DFT results

## gaseous Pt(CH3)3Cp, 10 Pa in 100 Pa N₂
unimolecular rate theory on ωB97M(2)//PBE0-D3(BJ) results
remark: the same calculation in ωB97M-V missed its lab check on main-group rates; faster routes may be missing
log₁₀ k_uni,tot (s⁻¹), upper bound for one-step decomposition at T = 100 °C: -13.6
log₁₀ k_uni,tot (s⁻¹), upper bound for one-step decomposition at T = 200 °C: -6.9
log₁₀ k_uni,tot (s⁻¹), upper bound for one-step decomposition at T = 300 °C: -2.4
log₁₀ k_uni,tot (s⁻¹), upper bound for one-step decomposition at T = 400 °C: 0.7
temperature where the upper bound to the summed rate of one-step unimolecular decomposition pathways equals 0.01 s⁻¹: 310 °C

## wurtzite Al₀.₇₅Sc₀.₂₅N doped with 25% Ga on the cation sites, stress-free, single Al₂₄Sc₁₂Ga₁₂N₄₈ special quasirandom structure, lowest-barrier path found without constraints for polarization reversal in 48 formula units
r2SCAN+rVV10 results
saddle-point volume per cation site: 23.23 Å³
saddle-point c/a ratio: 1.553
computed bandgap (at the transition state): 3.24 eV

## a-Ga-Zn-O (cation ratio Ga:Zn = 5:1), Ga atom (neighbours O at 1.90, 1.92, 1.93, 1.95 and 2.00 Å; nearest metal Ga at 2.89 Å; 2.28 Å from the defect) at an O vacancy (charge +2; the missing O was bonded to 1 Ga and 2 Zn; nearest metals Ga at 2.3 Å, Zn at 2.9 Å, Ga at 2.9 Å, Zn at 2.9 Å and Ga at 3.3 Å)
LAK ΔSCF on r2SCAN geometries results
remark: not checked against measurements; a learned potential made the glass; without the cell's charged background, about 0.2 eV higher per unit of positive charge
Ga 2p binding energy relative to the average for gallium in the defect-free film: 0.37 eV

## diamond-cubic Ge [Fd-3m], interstitial Ti, lowest-energy structure taken separately for each charge
DD-r2SCAN results
relaxation volume for q = +1, EF at the VBM: 14.0 Å³
relaxation volume in charge state +1 with the Fermi level at the conduction band minimum: 21.7 Å³
strain derivative of the defect formation energy, dE_f/dε, for biaxial tension in the (001) plane, q = +1, EF at the VBM: -84 meV/%
rate of change of formation energy with axial tensile strain, stress applied along [110] only, charge +1, electron chemical potential at the valence band maximum: -41 meV/%

## ZnO (space group P63mc) doped with 2.6×10²¹ cm⁻³ I (6.25% of the O sublattice), periodic dopants in the neutral charge state, lattice vectors of the r2SCAN-relaxed undoped host, spin-orbit effects omitted
LAK on r2SCAN geometries results
remark: the same calculation in HSE06 missed its lab check
absorption-edge blueshift of the pristine host in the rigid-band approximation (RBA) at equivalent electron doping: 1.965 eV
Drude effective mass of the dopant-free host with as many conduction electrons, modelled with rigid bands: 0.579 m_0
unscreened plasma frequency ħω_p (rigid-band model of the undoped host, same electron density): 2.51 eV

## reaction Ru(Me-amd)2(CO)2(g) + 4 (CH3)2NNH2(g) → Ru(s) + 4 CH3NCH2(g) + 8 HCN(g) + 2 CO(g) + 11 H2(g), Me-amd: N,N'-dimethylacetamidinate
r2SCAN+rVV10//rev-vdW-DF2 results
remark: this method missed its lab check, putting depositions too far uphill
electronic energy change of the reaction, ΔE: 18.86 eV
ΔG_rxn (200 °C, each gas at 1 bar): 2.02 eV
ΔG_rxn (300 °C, each gas at 1 bar): -0.80 eV
ΔG_rxn (400 °C, each gas at 1 bar): -3.64 eV

## bare Si(100), with buckled dimers (p(2×2)), C atom (in C3H8N; bonded to 2 H, N and C) of the adsorbed product of the step Hf(NEtMe)4 → Hf(NEtMe)3* + NEtMe*, coverage 0.85 per nm²
r2SCAN on r2SCAN+rVV10 geometries results
remark: the product may have lower forms
ground-state QTAIM charge of C: 0.38 e
Bader atomic charge q(C) in the core-hole final state, hole charge counted: -0.75 e
adsorbate's uptake of Bader electrons in response to core ionisation (overstates the charge transfer): 0.14

## H₂O* + F* -> HF* + OH* on Ir (111)
optB88-vdW//rev-vdW-DF2 results
remark: not checked against measurements
reaction energy with each species adsorbed separately: 0.34 eV

## gaseous Al(N(CH3)2)2(CH3O)
ωB97X-D3(BJ) results
molecular dipole moment: 1.06 D

## bixbyite In₂O₃ [Ia-3], substitutional N impurity at the O site, charge state q = 0, spin S = 1/2, defect density 1×10²⁰ cm⁻³
HSE06 (partly with r2SCAN force constants) + T-matrix and Boltzmann transport results
remark: the same calculation in r2SCAN missed its lab check; leaves out scattering by the defect's spin or reorientation
decrease in the lattice contribution to the thermal conductivity at 300 K: 4.9 %
defect-induced thermal resistivity at 300 K: 4.0 m K/kW

## tetragonal Nb₄N₃ [I4/mmm], neutral Nb vacancy, rich limits from the elemental reference phases or the onset of spontaneous vacancy formation, neglecting secondary compound phases
RPBE on r2SCAN geometries results
remark: not checked against measurements
Nb-rich formation energy: 1.37 eV
N-rich formation energy: 0.00 eV

## bare Mo(110), reaction MoOCl4 → MoCl4* + O* at a full inhibitor layer of aniline (bound by aniline → C6H6N* + ½ H2; 2.6 per nm²), 1.54 nm² cell, gas at 10 Pa
transition-state theory on rev-vdW-DF2//r2SCAN+rVV10 results
remark: not checked against measurements; each molecule is taken to wait as the bound ion; from a constrained structure, not a true saddle; with estimated vibrations
log10(k_rev/s⁻¹) at 400 °C: 3.4